First-principles data

Q: What does r2SCAN give for TlLuS2 (R-3m)?
A: The hole mass in the heaviest direction is 0.69 mₑ, the holes' distance to the next band at their edge is 1.00 eV, the electrons' least distance to the next band, among the states near their edge is 0.55 eV and the holes' least distance to the next band, among the states near their edge is 0.91 eV.

Q: What does r2SCAN give for monoclinic AgIP₈ (Pc, no. 7) (remark: or more)?
A: The hole mass in the heaviest direction is 50 mₑ.

Task: estimate the r2SCAN+rVV10 result for rhombohedral Se₄SnSr₃ (R3m, no. 160).
Answer: hole mass in the heaviest direction 0.17 mₑ, holes' distance to the next band at their edge 2.27 eV, electrons' least distance to the next band, among the states near their edge 0.11 eV, holes' least distance to the next band, among the states near their edge 2.15 eV and greatest mass of either carrier in any direction 0.35 mₑ

Task: estimate the r2SCAN+rVV10 result for trigonal Bi₂S₅Sn₂ (P-3m1, no. 164).
Answer: hole mass in the heaviest direction 0.61 mₑ, holes' distance to the next band at their edge 1.60 eV, electrons' least distance to the next band, among the states near their edge 0.77 eV, holes' least distance to the next band, among the states near their edge 0.58 eV and mean hole mass within the layers 0.61 mₑ

Q: What does r2SCAN give for triclinic Br₂IInPb (P-1, no. 2)?
A: The hole mass in the heaviest direction is 1.41 mₑ, the density-of-states mass of the holes is 1.34 mₑ, the holes' distance to the next band at their edge is 0.46 eV, the holes' least distance to the next band, among the states near their edge is 0.22 eV, the ratio of the heavier carrier's mean mass to the lighter one's is 1.01 and the mean mass of the heavier carrier is 0.87 mₑ.

Task: estimate the r2SCAN result for orthorhombic Al₂CuSbSe₂ (Cmc2₁, no. 36).
Answer: hole mass in the heaviest direction 3.00 mₑ, holes' distance to the next band at their edge 0.43 eV, electrons' least distance to the next band, among the states near their edge 0.14 eV, holes' least distance to the next band, among the states near their edge 0.29 eV and mean mass of the heavier carrier 0.38 mₑ

Q: What does r2SCAN+rVV10 give for rhombohedral GeMn₃S₃Se (R3m, no. 160)?
A: The hole mass in the heaviest direction is 0.12 mₑ, the holes' distance to the next band at their edge is 1.59 eV, the electrons' least distance to the next band, among the states near their edge is 0.02 eV and the holes' least distance to the next band, among the states near their edge is 1.50 eV.

Q: What does r2SCAN give for tetragonal BeMgSe₂ (I-42d, no. 122)?
A: The hole mass in the heaviest direction is 0.92 mₑ, the density-of-states mass of the holes is 1.32 mₑ, the holes' distance to the next band at their edge is 0.07 eV and the holes' least distance to the next band, among the states near their edge is 0.00 eV.